{"formula": "Ti_Al at the CSL interface between Al₃Sc(111) and wurtzite AlN(0001̄) with N termination of the AlN", "case": "1.16 nm² of interface per solute atom, surface cell ratio 4:13, relative rotation 13.9°, residual AlN strain 3.2% / 3.2%", "xc": "PBEsol", "remark": "not checked against measurements; an idealized interface, with no sites tried inside the AlN", "minimum segregation energy over all sites, relative to a substitutional site in bulk Al₃Sc (negative if bound) [eV]": -1.15}